Relaxed structures from a DFT study of these cases:
- an N vacancy with added 2 H near the interface of Al2O3 on Al0.25Ga0.75N(0001)
- an N vacancy near the interface of Al2O3 on Al0.25Ga0.75N(0001)

They can include metastable forms and reference structures, such as a clean host or a free molecule. Learned potentials proposed many of the starting structures, and made any amorphous part.

A periodic cell (Al71Ga56H6N74O79, charge +3), relaxed in r2SCAN:
286
Lattice="11.4785 0 0 -0.4415 11.47 0 -0.3357 -0.4538 23.5157" pbc="T T T"
N 3.488 0.886 0.034
N 5.574 3.174 0.045
N 2.519 3.995 0.127
N 7.84 5.491 0.073
N 0.798 10.088 0.073
N 0.354 1.679 0.213
N 8.72 2.398 0.159
N 10.948 4.788 0.157
N 4.709 6.289 0.206
N 6.917 8.594 0.194
N 6.532 0.163 0.33
N 1.732 7.076 0.284
N 10.04 7.839 0.33
N 3.943 9.329 0.27
N 9.113 10.923 0.331
Al 5.173 1.454 0.737
Ga 2.177 2.176 0.734
Ga 7.347 3.716 0.693
Ga 10.47 2.994 0.767
Ga 4.317 4.463 0.763
Ga 1.223 5.254 0.822
Ga 9.564 6.002 0.825
Ga 6.536 6.764 0.782
Al 3.483 7.569 0.849
Ga 2.56 10.621 0.771
Ga 10.952 11.334 0.81
Al 8.282 0.717 0.885
Ga 0.352 8.347 0.854
Ga 8.666 9.093 0.899
Al 5.664 9.834 0.867
N 5.172 1.385 2.694
N 2.153 2.16 2.722
N 10.513 2.96 2.721
N 7.401 3.718 2.694
N 4.316 4.484 2.729
N 6.524 6.79 2.743
N 3.397 7.549 2.74
N 2.552 10.661 2.744
N 8.244 0.675 2.768
N 1.239 5.297 2.773
N 9.612 6.006 2.777
N 0.394 8.296 2.8
N 8.727 9.083 2.821
N 5.662 9.882 2.757
N 10.948 11.362 2.758
Al 6.511 0.169 3.334
Al 3.444 0.922 3.338
Ga 0.358 1.686 3.347
Ga 5.643 3.194 3.307
Ga 2.55 3.975 3.334
Ga 4.755 6.276 3.347
Ga 3.874 9.348 3.337
Ga 8.735 2.465 3.356
Ga 10.949 4.737 3.382
Ga 7.833 5.494 3.357
Al 1.683 7.037 3.377
Ga 10.069 7.799 3.381
Ga 6.957 8.568 3.401
Ga 0.801 10.101 3.389
Ga 9.165 10.881 3.391
N 6.541 0.154 5.247
N 3.415 0.882 5.302
N 0.31 1.704 5.321
N 8.791 2.459 5.326
N 5.66 3.214 5.28
N 2.552 3.976 5.3
N 7.822 5.53 5.318
N 4.804 6.3 5.317
N 1.671 7.024 5.285
N 10.042 7.823 5.341
N 3.852 9.362 5.303
N 0.825 10.107 5.349
N 10.935 4.687 5.353
N 6.999 8.547 5.363
N 9.184 10.823 5.356
Ga 5.228 1.429 5.84
Ga 8.306 0.664 5.92
Ga 2.077 2.208 5.881
Ga 7.436 3.725 5.91
Ga 4.329 4.499 5.878
Ga 1.223 5.247 5.945
Ga 9.616 6.011 5.912
Al 6.543 6.79 5.901
Ga 3.436 7.558 5.908
Ga 0.348 8.306 5.933
Al 8.745 9.07 5.927
Ga 5.644 9.841 5.902
Al 2.551 10.579 5.878
Ga -0.084 -0.101 5.959
Al 10.508 2.944 5.952
N 5.208 1.44 7.845
N 4.283 4.478 7.835
N 6.553 6.787 7.797
N 8.771 9.08 7.835
N 2.576 10.574 7.832
N -0.036 -0.071 7.939
N 8.302 0.683 7.897
N 2.071 2.219 7.933
N 10.519 2.876 7.879
N 7.463 3.68 7.878
N 1.265 5.205 7.938
N 9.639 5.991 7.865
N 3.442 7.604 7.878
N 0.362 8.298 7.897
N 5.591 9.847 7.87
Ga 3.421 0.92 8.088
Ga 5.657 3.246 8.413
Ga 4.78 6.285 8.391
Ga 6.984 8.591 8.43
Ga 6.53 0.149 8.466
Al 8.766 2.425 8.469
Al 2.59 3.969 8.477
Ga 10.92 4.698 8.502
Ga 7.866 5.507 8.455
Ga 1.688 7.032 8.5
Ga 10.069 7.769 8.501
Al 3.873 9.345 8.467
Ga 0.805 10.067 8.537
Ga 9.211 10.86 8.501
Al 0.346 1.663 8.553
N 4.804 6.251 10.319
N 6.446 0.153 10.439
N 8.791 2.431 10.372
N 5.624 3.27 10.364
N 2.668 3.973 10.402
N 7.841 5.517 10.411
N 6.958 8.673 10.373
N 3.86 9.373 10.387
N 0.363 1.651 10.523
N 10.89 4.662 10.482
N 1.705 7.01 10.492
N 10.064 7.726 10.458
N 0.853 10.007 10.521
N 9.236 10.862 10.463
H 3.438 1.157 10.751
Ga 7.446 3.721 10.934
Ga 1.226 5.197 10.908
Ga 6.54 6.838 10.947
Ga 5.326 1.546 11.03
Al 4.398 4.556 10.973
Ga 3.521 7.503 10.978
Ga 8.762 9.08 11.014
Al 5.618 9.853 10.987
Ga 8.311 0.649 11.074
Al 10.473 2.908 11.067
Ga -0.048 -0.206 11.219
Ga 2.052 2.327 11.17
Ga 9.56 5.973 11.183
Ga 0.309 8.181 11.172
Al 2.495 10.22 11.287
H 8.195 0.626 12.602
O 4.7 4.735 12.733
O 1.102 5.013 12.74
O 6.648 7.26 12.723
O 5.371 9.816 12.723
O 4.979 1.97 12.836
O 7.334 3.432 12.772
O 3.887 7.437 12.787
O 9.093 8.925 12.832
O 10.387 2.967 12.896
O 1.86 2.467 13.007
O 9.086 6.063 13.036
O -0.201 10.702 13
O 2.641 10.749 12.952
O 0.242 7.851 13.084
H 5.178 1.276 13.56
Al 8.199 7.598 13.568
Al 5.665 3.474 13.664
Al 0.441 3.617 13.719
Al 5.378 8.184 13.705
Al 8.732 2.863 13.761
Al 3.96 5.986 13.831
Al 4.211 10.57 13.832
Al 0.808 6.356 13.859
Al 10.58 9.176 13.988
Al 1.105 11.176 14.257
O 8.624 1.275 14.596
Al 2.736 2.474 14.582
O 5.469 0.424 14.697
O -0.31 5.168 14.709
O 2.39 6.164 14.681
O 6.98 8.512 14.738
Al 9.328 5.663 14.838
O 4.103 3.637 14.873
O 5.121 6.699 14.915
O 4.317 9.228 14.902
O 9.656 7.565 14.999
O 0.355 0.809 15.052
O 2.977 0.767 15.095
O 6.626 2.922 15.1
O 8.996 3.923 15.09
O 0.728 9.654 15.148
O 9.438 10.191 15.112
Al 10.095 0.45 15.268
O 1.261 3.172 15.315
Al 6.995 1.084 15.422
O 7.529 5.841 15.516
Al 7.961 9.546 15.833
Al 6.511 7.211 16.035
Al 7.465 4.145 16.206
Al 4.414 0.78 16.371
Al 2.363 6.426 16.443
O 7.194 11.013 16.366
Al -0.192 4.954 16.533
Al 0.535 1.91 16.577
Al 4.346 3.945 16.641
Al 4.051 9.038 16.606
O 2.529 8.156 16.73
O 10.256 1.337 16.759
O 9.7 5.743 16.839
O 0.696 6.384 16.816
Al 0.968 9.11 16.809
Al 9.634 7.533 16.941
O 6.075 1.317 16.99
O 7.964 8.178 16.968
O 3.765 2.334 17.117
O 5.31 7.92 17.234
O 5.926 4.466 17.268
O 3.216 5.164 17.312
O 10.764 8.851 17.325
O 3.931 10.683 17.278
O -0.107 3.452 17.427
O 8.472 3.751 17.679
Al 7.099 0.285 17.916
Al 9.519 2.391 17.941
O 1.476 1.314 17.992
O 1.552 9.815 18.385
O 8.428 1.112 18.622
Al 9.039 5.294 18.605
Al 3.276 2.262 18.842
O 9.695 7.154 18.877
Al 5.061 7.587 18.97
Al 10.253 9.243 19.019
Al 1.505 -0.075 19.122
Al 5.876 4.565 19.12
O 5.865 10.709 19.082
O 2.094 3.604 19.211
O 3.731 8.742 19.243
O 8.648 10.056 19.195
Al 4.055 10.58 19.238
O -0.655 10.955 19.218
Al 0.268 3.387 19.306
Al 2.901 5.243 19.281
O 4.625 5.927 19.328
O 1.663 6.577 19.344
O 10.514 2.112 19.408
O 10.681 4.888 19.35
O 3.385 0.543 19.454
O 4.78 3.188 19.525
Al 1.935 8.378 19.542
Al 9.81 0.416 19.552
O 7.517 5.145 19.605
Al -0.2 6.596 19.706
Al 7.085 9.627 19.738
O 6.495 8.024 19.811
O 0.106 8.437 19.968
O 1.577 -0.338 21.033
O 6.709 2.006 21.217
O 0.513 3.539 21.198
O 3.015 5.048 21.187
O 3.961 10.536 21.193
O 9.285 0.548 21.281
O 3.385 2.208 21.427
Al 5.215 2.844 21.444
O 5.776 4.676 21.407
O 10.771 6.251 21.442
O 2.041 8.587 21.356
O 8.939 3.775 21.471
Al 7.581 5.053 21.543
O 7.215 9.696 21.505
Al 3.166 0.382 21.576
O 7.999 6.849 21.618
O 4.809 7.566 21.595
O 10 9.198 21.613
Al 0.465 9.523 21.643
Al 8.323 2.046 21.78
Al 2.21 3.557 21.758
Al 10.584 4.448 21.792
Al 6.614 8.004 21.764
Al 4.452 5.818 21.854
Al 3.659 8.928 21.922
Al 9.611 7.456 22.019
Al 8.736 10.41 22.026
H 0.013 1.203 22.706
H 6.228 -0.309 22.82
H 1.368 6.639 22.778

A periodic cell (Al71Ga56H6N74O79, charge +1), relaxed in r2SCAN:
286
Lattice="11.4785 0 0 -0.4415 11.47 0 -0.3357 -0.4538 23.5157" pbc="T T T"
N 3.499 0.885 0.019
N 5.582 3.178 0.032
N 2.53 3.997 0.121
N 10.961 4.789 0.143
N 7.853 5.494 0.065
N 0.805 10.088 0.063
N 0.366 1.677 0.201
N 8.735 2.398 0.151
N 4.717 6.291 0.197
N 6.928 8.593 0.182
N 6.546 0.163 0.314
N 1.744 7.078 0.283
N 10.053 7.84 0.325
N 3.954 9.33 0.256
N 9.124 10.92 0.324
Al 5.185 1.455 0.729
Ga 2.188 2.176 0.733
Ga 7.361 3.717 0.69
Ga 10.488 2.995 0.766
Ga 4.325 4.466 0.766
Ga 1.235 5.254 0.826
Ga 9.579 6.001 0.823
Ga 6.545 6.764 0.78
Ga 2.571 10.622 0.767
Ga 10.965 11.335 0.814
Al 8.296 0.717 0.88
Al 3.495 7.574 0.852
Ga 0.365 8.35 0.861
Ga 8.677 9.09 0.9
Al 5.674 9.835 0.862
N 5.192 1.39 2.669
N 2.172 2.163 2.703
N 10.539 2.962 2.714
N 7.419 3.724 2.68
N 4.327 4.489 2.722
N 6.537 6.794 2.733
N 3.413 7.557 2.738
N 5.675 9.884 2.744
N 2.568 10.665 2.724
N 8.264 0.677 2.755
N 1.259 5.3 2.772
N 9.631 6.01 2.77
N 0.413 8.303 2.801
N 8.742 9.085 2.815
N 10.97 11.365 2.755
Al 6.527 0.173 3.33
Al 3.464 0.927 3.336
Ga 8.756 2.469 3.35
Ga 5.657 3.197 3.307
Ga 0.39 1.69 3.367
Ga 2.565 3.966 3.354
Ga 10.969 4.741 3.388
Ga 7.849 5.501 3.355
Ga 4.767 6.281 3.355
Al 1.701 7.041 3.388
Ga 10.089 7.804 3.388
Ga 6.969 8.574 3.405
Ga 3.885 9.362 3.354
Ga 0.831 10.111 3.41
Ga 9.186 10.884 3.393
N 6.565 0.157 5.223
N 3.444 0.89 5.25
N 0.354 1.711 5.328
N 8.82 2.468 5.305
N 5.678 3.225 5.258
N 2.568 3.958 5.308
N 10.958 4.698 5.348
N 7.843 5.544 5.306
N 4.817 6.311 5.315
N 1.693 7.026 5.289
N 10.067 7.834 5.339
N 3.863 9.385 5.308
N 9.211 10.826 5.345
N 7.018 8.552 5.357
N 0.866 10.123 5.361
Ga 8.325 0.67 5.909
Ga 5.23 1.427 5.852
Al 10.541 2.946 5.948
Ga 7.454 3.73 5.895
Ga 4.341 4.5 5.886
Ga 9.637 6.021 5.917
Al 6.557 6.796 5.906
Ga 3.455 7.581 5.926
Ga 0.379 8.322 5.947
Al 8.764 9.077 5.931
Ga 5.66 9.854 5.91
Al 2.591 10.642 5.947
Ga -0.055 -0.091 5.972
Ga 2.145 2.168 5.971
Ga 1.254 5.241 5.961
N 5.287 1.454 7.768
N 7.499 3.703 7.844
N 4.287 4.486 7.833
N 6.562 6.788 7.796
N 8.785 9.084 7.831
N -0.015 -0.065 7.937
N 8.352 0.691 7.866
N 10.544 2.889 7.859
N 1.291 5.205 7.948
N 9.658 6.008 7.861
N 3.461 7.626 7.888
N 0.387 8.314 7.902
N 5.613 9.849 7.865
N 2.622 10.632 7.862
N 2.128 2.182 7.965
Ga 6.578 0.163 8.449
Al 8.787 2.437 8.445
Ga 5.688 3.25 8.378
Ga 4.783 6.289 8.405
Ga 6.994 8.595 8.434
Al 2.601 3.928 8.501
Ga 10.937 4.704 8.496
Ga 7.883 5.513 8.457
Ga 1.71 7.04 8.511
Ga 10.093 7.785 8.506
Al 3.881 9.382 8.495
Ga 0.861 10.098 8.542
Ga 9.238 10.868 8.5
Ga 3.575 0.942 8.591
Al 0.378 1.675 8.556
N 8.771 2.454 10.333
N 5.628 3.275 10.315
N 4.778 6.256 10.33
N 6.528 0.15 10.415
N 2.645 3.909 10.437
N 7.841 5.51 10.409
N 6.957 8.654 10.375
N 3.849 9.422 10.422
N 0.263 1.682 10.505
N 10.887 4.678 10.468
N 1.712 7.013 10.496
N 10.076 7.735 10.463
N 0.857 10.024 10.524
N 9.235 10.858 10.453
Ga 5.072 1.444 10.675
Ga 7.402 3.693 10.904
Al 4.389 4.524 10.95
Ga 1.235 5.19 10.894
Ga 6.529 6.822 10.939
Ga 8.299 0.67 11.044
Al 10.429 2.93 11.037
Ga 3.516 7.559 10.995
Ga 8.761 9.085 10.999
Al 5.634 9.88 10.975
Ga -0.055 -0.184 11.188
Ga 9.559 5.978 11.167
Ga 0.338 8.221 11.154
Ga 1.953 2.261 11.255
Al 2.498 10.468 11.268
H 2.571 0.784 11.437
H 8.34 0.714 12.58
O 4.884 1.968 12.671
O 4.69 4.713 12.715
O 1.045 5.075 12.724
O 6.655 7.228 12.723
O 5.415 9.784 12.726
O 7.308 3.412 12.753
O 3.895 7.406 12.803
O 9.084 8.936 12.831
O 10.338 3.007 12.876
O 9.086 6.063 13.033
O -0.214 10.737 12.998
O 2.642 10.657 13.048
O 1.735 2.588 13.09
O 0.232 7.903 13.09
H 4.987 1.258 13.343
Al 5.626 3.398 13.573
Al 8.206 7.594 13.551
Al 8.703 2.845 13.723
Al 0.369 3.684 13.706
Al 5.384 8.14 13.691
Al 3.951 5.94 13.833
Al 0.79 6.402 13.839
Al 4.241 10.513 13.821
Al 10.579 9.22 13.951
Al 1.555 -0.271 14.242
O 8.586 1.279 14.617
Al 2.629 2.549 14.63
O 5.398 0.412 14.697
O -0.343 5.207 14.69
O 2.366 6.172 14.679
O 6.984 8.476 14.74
Al 9.307 5.652 14.835
O 4.025 3.677 14.865
O 5.116 6.654 14.925
O 4.352 9.184 14.911
O 0.323 0.836 15.04
O 9.637 7.548 15.008
O 2.898 0.85 15.126
O 6.55 2.914 15.074
O 8.969 3.901 15.069
O 9.427 10.187 15.11
O 0.721 9.7 15.166
Al 10.067 0.448 15.255
Al 6.936 1.071 15.387
O 1.149 3.26 15.399
O 7.53 5.821 15.545
Al 7.955 9.523 15.826
Al 6.502 7.188 16.029
Al 7.441 4.114 16.181
Al 4.377 0.785 16.331
O 7.157 10.983 16.343
Al 2.35 6.407 16.44
Al -0.167 4.866 16.485
Al 0.487 1.882 16.586
Al 4.345 3.948 16.619
Al 4.039 9.02 16.599
O 2.502 8.145 16.731
O 10.228 1.273 16.784
O 9.722 5.705 16.841
Al 0.967 9.143 16.807
O 0.712 6.274 16.877
Al 9.635 7.501 16.922
O 6.052 1.305 16.974
O 7.967 8.166 16.978
O 3.761 2.345 17.123
O 5.301 7.904 17.234
O 5.92 4.451 17.266
O 3.236 5.171 17.32
O 10.778 8.815 17.323
O 3.899 10.676 17.256
O -0.205 3.402 17.467
O 8.446 3.722 17.668
Al 7.084 0.272 17.885
Al 9.513 2.376 17.942
O 1.443 1.308 17.998
O 1.553 9.822 18.394
O 8.406 1.091 18.621
Al 9.045 5.265 18.581
Al 3.29 2.27 18.846
O 9.701 7.136 18.874
Al 5.059 7.577 18.967
Al 10.245 9.213 19.009
Al 1.49 -0.074 19.127
Al 5.882 4.557 19.108
O 5.851 10.695 19.059
O 2.084 3.599 19.196
O 3.726 8.732 19.231
O 8.642 10.035 19.184
Al 4.037 10.576 19.207
O -0.665 10.93 19.218
Al 0.252 3.354 19.314
Al 2.901 5.235 19.268
O 4.631 5.919 19.337
O 3.378 0.547 19.444
O 10.489 2.084 19.434
O 10.665 4.86 19.394
O 1.669 6.57 19.362
Al 9.792 0.389 19.541
O 4.788 3.186 19.534
Al 1.93 8.371 19.538
O 7.523 5.134 19.597
Al -0.197 6.578 19.695
Al 7.074 9.623 19.724
O 6.493 8.018 19.806
O 0.107 8.426 19.963
O 1.573 -0.335 21.03
O 6.716 2.005 21.215
O 0.52 3.515 21.2
O 3.021 5.037 21.18
O 3.958 10.533 21.173
O 9.274 0.53 21.274
O 2.043 8.592 21.348
O 3.388 2.205 21.418
O 5.785 4.676 21.41
O 10.788 6.253 21.443
Al 5.224 2.846 21.452
O 8.942 3.77 21.47
Al 7.59 5.05 21.537
O 7.212 9.693 21.493
Al 3.169 0.38 21.569
O 8.009 6.848 21.608
O 4.811 7.565 21.585
O 10.001 9.192 21.604
Al 0.465 9.521 21.638
Al 8.332 2.04 21.774
Al 2.216 3.551 21.76
Al 10.591 4.446 21.771
Al 4.456 5.816 21.846
Al 6.619 7.999 21.757
Al 3.663 8.928 21.913
Al 9.622 7.451 22.016
Al 8.735 10.399 22.023
H 0.024 1.199 22.695
H 6.244 -0.311 22.804
H 1.376 6.642 22.778

A periodic cell (Al71Ga56H6N74O79, net moment 1 μB), relaxed in r2SCAN:
286
Lattice="11.4785 0 0 -0.4415 11.47 0 -0.3357 -0.4538 23.5157" pbc="T T T"
N 3.495 0.885 0.016
N 5.581 3.178 0.037
N 8.727 2.399 0.149
N 2.532 4 0.123
N 10.952 4.797 0.113
N 7.847 5.497 0.067
N 0.803 10.089 0.061
N 0.36 1.682 0.194
N 4.715 6.291 0.201
N 6.925 8.592 0.184
N 6.541 0.164 0.313
N 1.74 7.081 0.277
N 10.044 7.844 0.33
N 3.951 9.329 0.254
N 9.117 10.92 0.329
Al 5.18 1.457 0.723
Ga 2.186 2.179 0.722
Ga 10.481 3.007 0.745
Ga 7.354 3.72 0.684
Ga 4.325 4.465 0.763
Ga 1.223 5.255 0.804
Ga 9.575 6 0.811
Ga 6.542 6.763 0.78
Al 3.491 7.572 0.845
Ga 2.569 10.622 0.758
Ga 10.96 11.338 0.802
Al 8.29 0.72 0.877
Ga 0.359 8.351 0.852
Ga 8.67 9.091 0.901
Al 5.67 9.835 0.856
N 5.182 1.39 2.668
N 2.162 2.166 2.697
N 10.525 2.969 2.7
N 7.408 3.726 2.681
N 4.322 4.489 2.721
N 6.529 6.795 2.736
N 3.405 7.556 2.733
N 5.67 9.887 2.741
N 2.561 10.665 2.719
N 10.959 11.368 2.745
N 8.253 0.681 2.754
N 1.247 5.303 2.757
N 9.62 6.012 2.764
N 0.403 8.304 2.793
N 8.733 9.087 2.817
Al 6.517 0.177 3.328
Al 3.453 0.929 3.328
Ga 0.374 1.695 3.348
Ga 8.745 2.475 3.346
Ga 5.648 3.195 3.308
Ga 2.556 3.974 3.339
Ga 3.88 9.36 3.343
Ga 10.959 4.745 3.378
Ga 7.841 5.5 3.356
Ga 4.76 6.279 3.353
Al 1.691 7.042 3.377
Ga 10.079 7.804 3.382
Ga 6.96 8.575 3.404
Ga 0.818 10.112 3.393
Ga 9.176 10.888 3.388
N 6.551 0.163 5.223
N 3.426 0.892 5.245
N 0.328 1.716 5.306
N 8.8 2.475 5.304
N 5.663 3.218 5.263
N 2.558 3.972 5.294
N 10.945 4.703 5.339
N 7.828 5.541 5.309
N 4.809 6.305 5.312
N 1.68 7.031 5.277
N 10.054 7.834 5.334
N 3.859 9.38 5.295
N 0.847 10.123 5.34
N 9.197 10.83 5.34
N 7.006 8.553 5.355
Ga 8.313 0.675 5.91
Ga 5.212 1.424 5.86
Ga 2.114 2.185 5.935
Al 10.522 2.955 5.94
Ga 7.431 3.729 5.91
Ga 4.333 4.496 5.892
Ga 9.622 6.022 5.918
Al 6.545 6.798 5.908
Ga 3.446 7.575 5.915
Ga 0.366 8.326 5.94
Al 8.752 9.079 5.927
Ga 5.652 9.86 5.912
Al 2.575 10.627 5.915
Ga -0.066 -0.087 5.959
Ga 1.24 5.248 5.953
N 5.245 1.437 7.794
N 10.519 2.905 7.848
N 4.285 4.472 7.84
N 6.55 6.795 7.797
N 8.774 9.088 7.823
N 2.603 10.598 7.816
N -0.022 -0.057 7.92
N 8.338 0.7 7.863
N 2.076 2.216 7.915
N 7.458 3.697 7.865
N 1.274 5.217 7.933
N 9.637 6.011 7.862
N 3.457 7.612 7.868
N 0.374 8.321 7.894
N 5.611 9.864 7.862
Al 8.771 2.446 8.45
Ga 5.652 3.212 8.432
Ga 4.776 6.279 8.412
Ga 6.984 8.603 8.441
Ga 6.564 0.178 8.48
Ga 3.48 0.935 8.473
Al 0.344 1.688 8.543
Al 2.586 3.945 8.49
Ga 10.923 4.716 8.5
Ga 7.86 5.515 8.466
Ga 1.701 7.049 8.503
Ga 10.081 7.79 8.505
Al 3.881 9.368 8.476
Ga 0.854 10.103 8.545
Ga 9.232 10.872 8.489
N 8.773 2.475 10.332
N 4.781 6.229 10.332
N 6.611 0.164 10.43
N 5.599 3.209 10.379
N 2.638 3.944 10.414
N 7.821 5.518 10.418
N 6.958 8.667 10.376
N 3.878 9.37 10.374
N 9.276 10.852 10.432
N 0.225 1.703 10.486
N 10.88 4.704 10.472
N 1.709 7.027 10.479
N 10.083 7.753 10.456
N 0.909 10.055 10.521
Ga 7.405 3.7 10.916
Ga 1.231 5.212 10.893
Ga 8.377 0.669 11.046
Al 10.425 2.957 11.05
Al 4.381 4.512 10.998
Ga 6.511 6.841 10.961
Ga 3.521 7.551 10.975
Ga 8.765 9.096 10.998
Al 5.628 9.899 10.985
H 2.627 0.89 11.144
Ga 5.275 1.436 11.082
Ga 0.356 8.255 11.146
Ga -0.024 -0.178 11.19
Ga 1.928 2.292 11.177
Ga 9.548 6.006 11.176
Al 2.596 10.488 11.258
H 4.325 0.172 11.359
H 8.432 0.714 12.581
O 4.749 4.779 12.742
O 1.136 5.05 12.72
O 6.613 7.311 12.73
O 5.368 9.867 12.729
O 4.679 2.099 12.85
O 7.318 3.35 12.752
O 3.876 7.457 12.787
O 9.072 8.959 12.826
O 10.376 3.022 12.876
O 9.018 6.101 13.012
O 2.561 10.647 13.043
O -0.241 10.747 13.002
O 1.797 2.536 13.072
O 0.235 7.907 13.055
Al 5.672 3.416 13.635
Al 8.169 7.639 13.559
Al 0.449 3.659 13.722
Al 5.339 8.25 13.7
Al 8.746 2.85 13.751
Al 3.976 6.01 13.823
Al 0.829 6.413 13.801
Al 4.203 10.683 13.827
Al 3.274 2.239 14.009
Al 10.572 9.213 13.953
Al 1.131 11.163 14.233
O 8.66 1.284 14.632
O -0.362 5.346 14.605
O 2.391 6.186 14.673
O 5.511 0.409 14.796
Al 9.327 5.696 14.809
O 6.973 8.539 14.756
O 4.115 3.622 14.854
O 5.106 6.746 14.926
O 4.29 9.278 14.883
O 3.047 0.77 15.021
O 9.606 7.591 14.996
O 0.41 0.805 15.084
O 6.653 2.924 15.096
O 9.014 3.945 15.064
O 9.457 10.197 15.122
O 0.721 9.656 15.151
Al 10.14 0.452 15.275
Al 7.014 1.089 15.433
O 0.829 3.375 15.444
O 7.525 5.846 15.534
Al 7.989 9.54 15.85
Al 6.507 7.224 16.021
Al 7.484 4.138 16.194
Al 4.472 0.774 16.345
Al -0.124 4.748 16.367
Al 2.341 6.368 16.441
O 7.239 11.007 16.407
Al 0.532 1.934 16.569
Al 4.338 3.897 16.601
Al 4.03 9.032 16.568
O 2.506 8.116 16.743
O 10.283 1.289 16.797
O 9.741 5.69 16.83
Al 0.977 9.122 16.795
O 0.721 6.167 16.891
Al 9.645 7.476 16.916
O 6.123 1.339 17.03
O 7.982 8.168 16.989
O 3.804 2.297 17.137
O 5.921 4.442 17.245
O 5.306 7.941 17.23
O 3.253 5.139 17.314
O 10.794 8.786 17.317
O 3.929 10.673 17.288
O -0.231 3.415 17.58
O 8.47 3.709 17.681
Al 7.138 0.295 17.93
O 1.493 1.333 18.007
Al 9.588 2.391 17.971
O 1.562 9.817 18.378
Al 9.069 5.253 18.573
O 8.46 1.109 18.66
Al 3.264 2.246 18.82
O 9.717 7.118 18.876
Al 5.061 7.583 18.953
Al 10.262 9.209 18.991
Al 1.506 -0.075 19.113
Al 5.883 4.552 19.069
O 5.881 10.707 19.085
O 2.095 3.597 19.222
O 8.665 10.024 19.209
Al 4.066 10.576 19.211
O -0.646 10.925 19.195
Al 2.913 5.228 19.256
O 4.64 5.923 19.326
O 3.735 8.734 19.26
Al 0.265 3.356 19.352
O 1.678 6.568 19.367
O 3.389 0.536 19.472
O 10.532 2.062 19.5
O 4.784 3.192 19.537
O 10.633 4.844 19.518
Al 1.939 8.372 19.532
Al 9.826 0.389 19.566
O 7.521 5.132 19.586
Al -0.187 6.578 19.703
Al 7.091 9.61 19.725
O 6.493 8.012 19.808
O 0.113 8.433 19.961
O 1.575 -0.339 21.027
O 6.707 1.989 21.22
O 0.537 3.516 21.228
O 3.03 5.043 21.183
O 3.975 10.533 21.189
O 9.279 0.522 21.294
O 2.045 8.591 21.35
O 3.398 2.205 21.432
Al 5.221 2.849 21.423
O 5.786 4.675 21.424
O 8.925 3.767 21.475
Al 7.584 5.047 21.52
O 10.82 6.293 21.468
O 7.218 9.68 21.497
Al 3.177 0.379 21.552
O 8.015 6.844 21.607
O 4.817 7.561 21.596
O 10.009 9.196 21.617
Al 0.467 9.519 21.63
Al 10.585 4.467 21.71
Al 8.327 2.036 21.768
Al 2.231 3.554 21.757
Al 4.462 5.814 21.848
Al 6.62 7.992 21.755
Al 3.667 8.925 21.906
Al 9.625 7.459 22.02
Al 8.735 10.392 22.027
H 0.021 1.206 22.687
H 6.236 -0.308 22.802
H 1.369 6.648 22.772
